First-principles data

Task: estimate the r2SCAN result for the N_O-H_i associate in HfO2 (hafnium dioxide) (Pca21) (charge 0, at a 3-fold site of O, C1 symmetry, local vibrational mode: the highest of 3, mainly a stretch of N-H).
Answer: harmonic vibrational wavenumber 3431 1/cm, harmonic vibrational frequency of the deuterated defect (H → D) 2500 1/cm and harmonic vibrational frequency with the defect's ¹⁴N replaced by ¹⁵N 3424 1/cm

Task: estimate the optB88-vdW//r2SCAN+rVV10 result for the reaction [C2H5O]* + HfCl4 → Cl* + [C2H5O]HfCl3 at a full inhibitor layer of ethanol (bound by EtOH → C2H5O* + ½ H2; 5.7 per nm²) on bare Ru(0001) surface (lateral cell area: 1.57 nm²) (remark: not checked against measurements; a lower path may exist; from a constrained structure, not a true saddle; the top may be a constrained point on the way into the layer).
Answer: TS energy relative to separated reactants -0.22 eV

Task: estimate the PBEsol result for wz-Al0.75Sc0.25N with a cation-site Ga concentration of 16.7% ((0001) film, -2% biaxial strain, Al28Sc12Ga8N48 SQS cell, homogeneous polarization switching via the h-BN-like structure) (remark: not checked against measurements).
Answer: barrier height for polarization switching 443.4 meV per formula unit and energy offset of the reversed-polarization state from the starting state, without dopant migration 3.9 meV per formula unit

Q: What does r2SCAN+rVV10 give for a shorted capacitor of polar (Pca21) Hf0.5Zr0.5O2 (001) between W(110) electrodes (8 cation planes thick, ordered alloy, at -2% biaxial strain, bcc W strained to fit the film, abrupt single-domain model, polarization counted from cubic fluorite, at the interface that the polarization points toward) (remark: not checked against measurements)?
A: The interfacial Hf–W contact density (Hf in the film, W in the electrode) is 17.1 per nm², the d_min(Hf_film–W_electrode) is 2.84 Å and the mean separation of film Hf and electrode W atoms in contact across the interface is 3.34 Å.

Task: estimate the RPBE result for TiN (titanium mononitride) (Fm-3m) ([111] tensile test under a steady hydrostatic tensile preload of 2 GPa, otherwise free to deform, stress and strain zeroed after preloading) (remark: past the first instability in r2SCAN).
Answer: σ_true (tension, ε = 45%) 92.8 GPa and σ_true (tension, ε = 47.5%) 91.2 GPa

Q: What does RPBE//rev-vdW-DF2 give for P2* dissociation to 2 P* on Ir(211) (remark: a pose with a barely broken bond is lower)?
A: The activation energy from the adsorbed reactant is 0.02 eV.

Task: estimate the r2SCAN+rVV10 result for Sc single atom on pristine 1T-phase ZrS2 monolayer, free-standing (adsorbed state, relaxed).
Answer: Bader charge of Sc 1.66 e, r_min(Sc–S) 2.38 Å and r_min(Sc–Zr) 3.43 Å

Q: What does a collision-limit estimate on ωB97M-V//PBE0-D3(BJ) give for the gas-phase reaction Ge(NH2)2 → Ge(NH2) + NH2 (remark: not checked against measurements)?
A: The log10(k∞,max/s⁻¹) at 200 °C is -21.1, the log10(k∞,max/s⁻¹) at 300 °C is -14.4 and the log10(k∞,max/s⁻¹) at 400 °C is -9.7.

Q: What does CCSD(T)//ωB97X-D3(BJ) give for the gas-phase electron–CHClBr collision process yielding the CClBr⁺ fragment ion, a neutral H atom and 2 free electrons (remark: not checked against measurements)?
A: The 0 K thermochemical threshold energy is 12.66 eV.

Q: What does ωB97M-V//ωB97X-D3(BJ) give for the gas-phase dissociative ionization e⁻ + SbH2(iPr) → SbH(iPr) + H⁺ + 2 e⁻ (remark: not checked against measurements)?
A: The 0 K thermochemical threshold energy is 16.24 eV.

Q: What does LAK on r2SCAN geometries give for an O atom (bonded to 3 Ga; 3.76 Å from the defect) at interstitial H (charge -1; as a hydroxyl; nearest metals Ga at 2.4 Å, Ga at 2.4 Å, In at 2.5 Å, In at 2.6 Å and Ga at 3.0 Å) in amorphous oxide of In and Ga in the atomic ratio 1:5 (remark: such values missed their lab check; a learned potential made the glass; metals trap two of the electrons, and in HSE06 such forms are almost never as stable as charge +1)?
A: The nuclear quadrupole coupling constant C_Q of ¹⁷O is 2.46 MHz.

Q: What does r2SCAN+rVV10//rev-vdW-DF2 give for an adlayer of atomic O on Al-terminated γ-TiAl(110) (simulation cell of 1.37 nm² in the surface plane) (remark: not checked against measurements; the surface itself rearranges; may be far too high, as forms that rebuild the surface were set aside; the slab's lower magnetic state isn't used)?
A: The mean energy of formation per adsorbate from O2(g) at 19.0 per nm² is -4.85 eV.

Task: estimate the r2SCAN+rVV10 result for AlCl3 adsorption on OH- and H-covered Ge(100)-2×1, one OH and one H per dimer, all OH on the same side of the row (undissociated, 0.78 molecules/nm²) (remark: not checked against measurements).
Answer: adsorption energy relative to ½ Al2Cl6 -1.65 eV

Q: What does r2SCAN+rVV10 give for a free-standing (100) slab of tetragonal (P42/nmc) ZrO2 with 10 cation layers (bare slab, Miller indices for a 3.6 × 3.6 × 5.2 Å cell) (remark: not checked against measurements; it may have no barrier to the lower form; only metastable)?
A: The mean Bader charge of the cations in cation layer 1, counted inward from the surface and averaged over the two faces is 2.62 e, the mean Bader charge of the cations in cation layer 2, counted inward from the surface and averaged over the two faces is 2.66 e, the mean Bader charge of the cations in cation layer 3, counted inward from the surface and averaged over the two faces is 2.69 e, the mean Bader charge of the cations in cation layer 4, counted inward from the surface and averaged over the two faces is 2.69 e and the mean Bader charge of the cations in cation layer 5, counted inward from the surface and averaged over the two faces is 2.69 e.

Q: What does transition-state theory on rev-vdW-DF2//r2SCAN+rVV10 give for the reaction [CO2]H* + RuO4 → [CO2]ORuO2(OH)* at a full inhibitor layer of HCOOH (bound by HCOOH + OH* → CHO2* + H2O; 1.4 per nm²), less one molecule per cell, on methylated amorphous SiO2 with 2.8 Si-CH3/nm² and 1.4 OH/nm² (model of SiOCH) (cell footprint 1.45 nm², gas pressure set to 10 Pa) (remark: not checked against measurements; one patch of a glass that a learned potential made; the slab may have a lower form; with estimated vibrations)?
A: The kB T² d ln k/dT for the reaction from the adsorbed state at 250 °C is 0.66 eV, the log10(k/s⁻¹) from the adsorbed state at 250 °C is 5.6, the base-10 logarithm of the reverse rate coefficient in s⁻¹ at 250 °C is -3.5 and the log10 of the reactive sticking probability at 250 °C is -6.8.

Task: estimate the LDA result for cerium-doped ZrO2, antipolar orthorhombic phase (Pbca), dopant concentration 6.25% of cation sites (in-plane cell vectors of the polar phase's (111) plane scaled by +2% biaxial strain, own orientation of lowest energy, one special quasi-random Zr30Ce2O64 cell) (remark: not checked against measurements).
Answer: min(apc, bpc, cpc) 5.072 Å, intermediate pseudo-cubic cell parameter 5.091 Å and longest pseudocubic lattice parameter 5.263 Å

Q: What does HSE06 on r2SCAN geometries give for an In atom (bonded to 5 O at 2.06 to 2.19 Å) in amorphous In-Ga-Zn-O (In:Ga:Zn = 2:1:2) (undefected host, quenched structure no. 3) (remark: such values missed their lab check, which had only other elements; a learned potential made the glass)?
A: The ¹¹⁵In quadrupolar coupling constant C_Q is 287 MHz.

Q: What does one-shot HSE06 on r2SCAN+rVV10 orbitals and geometries give for a freestanding (110)-oriented cubic fluorite CeO2 (Fm-3m) film 8 cation layers thick (4 H2O(ads) per side per cell, cell area 42 Å²) (remark: the same calculation in r2SCAN+rVV10 missed its lab check)?
A: The specific surface energy (mean of both faces, relative to the crystal and free H2O at 0 K) is -0.12 J/m^2 and the [E(slab + n H2O) − E(bare slab) − n E(H2O)]/n is -0.837 eV.

Task: estimate the HISS result for interstitial O in amorphous Ga-Zn-O with an Ga/Zn atomic ratio of 5/1 (at a site where it rests at charge 0 as a peroxide ion, with O bonded to Ga at 1.94 Å, Ga at 2.27 Å, and O bonded to Ga at 1.92 Å, Zn at 2.25 Å, Ga at 2.32 Å) (remark: a learned potential made the glass; not checked against measurements, and a related check on crystals missed; a single hole may be bound too weakly; one site in one model).
Answer: effective electron–electron correlation energy U 0.22 eV

Task: estimate the HSE06 result for interstitial H in amorphous In-Zn-O with an In/Zn atomic ratio of 1/1 (sample-averaged, EF = CBM, ½H2 reference) (remark: a learned potential made the glass; the activation energy is too high, to judge by measurements).
Answer: formation plus migration energy for long-range diffusion, from the lowest-energy site, charge state +1 -0.13 eV

Task: estimate the PBE0-D3(BJ)//ωB97X-D3(BJ) result for the gas-phase ion-pair formation e⁻ + SiH2(NHtBu)2 → SiH(NHtBu)2⁺ + H⁻ + e⁻ (remark: not checked against measurements).
Answer: 0 K thermochemical threshold energy 8.42 eV

Task: estimate the PBEsol ΔSCF on r2SCAN+rVV10 geometries result for a Br atom (bonded to Hf) of intact adsorbed HfBr4 on Mo(110)-(2×1) with 0.5 ML of O in threefold hollow sites (adsorption density 0.89 nm⁻²) (remark: its lab check passed, but had no case like this; partly dissociated, with a bond stretched by over 18%).
Answer: Fermi-referenced Br 3d5/2 XPS binding energy calibrated to a single measured peak 69.05 eV

Task: estimate the r2SCAN+rVV10 result for a surface F atom (bonded to Al, and to Hf of the adsorbate; 0.2 Å below the adsorbate-free surface's top heavy atom) beside intact adsorbed HfCl4 on amorphous Al2O3 with 7.2 F per nm² (coverage 0.90 per nm²) (remark: one small patch, and a learned potential made the glass; the surface is metastable, as it has a lower form; at best metastable, as a reacted form is lower).
Answer: interatomic distance between bonded F and Al atoms 1.70 Å and r(F_surf–Hf_ads) 2.20 Å

Q: What does r2SCAN+rVV10 give for a top Al atom (originally bonded to 4 F and 2 O) carrying 1 CO on amorphous AlOF (in a rebuilt form of the surface, 1.39 nm² cell) (remark: a state may be metastable; one site of one small amorphous model)?
A: The Bader net atomic charge (NAC) of Al is 2.62 e, the summed ligand Bader charge is 0.01 e, the outward displacement Δz of the aluminum atom is -0.12 Å, the shortest Al-surface bond distance, d_min is 1.79 Å and the CN of Al to the surface (remaining bonds, excluding ligands) is 5.

Q: What does ωB97X-D3(BJ) give for the product complex of the gas-phase protolysis Ni(CH2CHCH2)Cp + HI → Ni(CH2CHCH2)I + CpH (singlet)?
A: The length of the Ni–C bond that is cleaved in the reaction is 2.17 Å, the Mayer bond order (MBO) of the Ni–C bond cleaved during the reaction is 0.82, the length of the H–I bond that is cleaved in the reaction is 5.24 Å, the Mayer bond order (MBO) of the H–I bond cleaved during the reaction is 0.00, the separation of the nickel and iodine atoms between which the reaction forms a bond is 2.48 Å and the Ni–I Mayer BO (bond made in the reaction) is 0.84.

Task: estimate the LDA result for HfO2:Ba (Pca2₁, 3.12% cation-site substitution, 1.56% of O sites vacant for charge balance) ((001) layer under equibiaxial strain of -2%, one Hf31BaO63 special quasi-random cell, domain-wall-free switching with interchange of spacer and polar sublayers) (remark: not checked against measurements).
Answer: barrier height for polarization switching 92.9 meV per formula unit, energy offset of the reversed-polarization state from the starting state, without dopant migration 40.0 meV per formula unit and c-axis spontaneous polarization, half the polarization change on switching 57.7 μC/cm²

Task: estimate the r2SCAN result for wz-GaN with a cation-site In concentration of 33.3% ((0001) film, +2% biaxial strain, Ga32In16N48 SQS cell, homogeneous polarization switching via the h-BN-like structure) (remark: not checked against measurements).
Answer: barrier height for polarization switching 423.2 meV per formula unit, energy offset of the reversed-polarization state from the starting state, without dopant migration 0.2 meV per formula unit and c-axis spontaneous polarization, half the polarization change on switching 115.8 μC/cm²

Q: What does HSE06+D3(BJ)//r2SCAN+rVV10 give for Mn_4 cluster on an h-BN monolayer (not reacted with the substrate) (remark: the same calculation in r2SCAN+rVV10 missed its lab check; the flat form may be barely stable, or a saddle; its magnetic state differs between methods)?
A: The energy of the heaped or upright form less the flat-lying form is -0.73 eV.

Task: estimate the PBE0-D3(BJ)//ωB97X-D3(BJ) result for the gas-phase dissociative electron attachment e⁻ + InMe(dmae) → InMe + dmae⁻ (dmae: 2-dimethylaminoethoxo) (remark: not checked against measurements).
Answer: 0 K thermochemical threshold energy 0.66 eV

Task: estimate the ωB97M-V without VV10//ωB97X-D3(BJ) result for gaseous AlMeI (name: iodo(methyl)aluminium) (remark: not checked against measurements).
Answer: electronic contribution to the mean static polarizability 13.0 Å³

Task: estimate the r2SCAN result for F on O's site in amorphous In-Zn oxide (In:Zn = 1:3) (at an O site originally bonded to Zn at 1.96 Å, Zn at 1.96 Å, Zn at 2.00 Å, Zn at 2.05 Å, Fermi level at the conduction band minimum, against ½F2 and ½O2) (remark: a learned potential made the glass; not checked against measurements; one site in one model).
Answer: formation energy at charge +1 -1.18 eV

Task: estimate the PBEsol result for W-site Mg impurity at the edge dislocation (b = 1/2⟨111⟩) in W (tungsten) (Im-3m) (Burgers vector b = 1/2⟨111⟩, ξ = ⟨112⟩, glide on (110), linear defect density of 1 per 7.7 Å).
Answer: Mg nearest-neighbour distance at the dislocation core 2.76 Å, Loewdin partial charge of the magnesium atom at the dislocation core 1.16 e, distance of the lowest-energy site from the dislocation core centre 1.8 Å and percentage excess in Voronoi volume at its preferred site in the pristine core 16.7 %